DFT results

LAK on r2SCAN geometries run on amorphous In-Ga-O with In:Ga = 1:1, O atom (bonded to 1 In and 2 Ga; 2.83 Å from the defect) at an O vacancy holding two H (charge +2; as one H on metal and a hydroxyl; the missing O was bonded to 2 In and 2 Ga; nearest metals Ga at 2.0 Å, In at 2.3 Å, Ga at 2.3 Å, In at 3.0 Å and In at 3.3 Å) (remark: such values missed their lab check; a learned potential made the glass) finished: C_Q(¹⁷O) = 4.41 MHz
PBEsol at r2SCAN's lattice run on alpha-quartz SiO2, phosphorus atom occupying a silicon lattice site paired with a tin atom occupying a silicon lattice site, charge 0, C1 symmetry, atom: the defect's P, with 4 O as neighbours finished: highest single-atom vibrational wavenumber with all other atoms frozen = 794 cm⁻¹